DFT results

initially bare Al(100), after adsorbing 6.3 Cl per nm², 1.27 nm² cell; r2SCAN+rVV10 (remark: a rebuilt layer, which a real surface needn't reach; from a provisional projection); pre-modification mean ICOHP of the Al-Al back bonds that survive, at surface Al that becomes bonded to 1 added Cl: -1.97 eV; ICOHP_avg,after of retained Al–Al back bonds for surface Al coordinated by 1 added Cl: -2.11 eV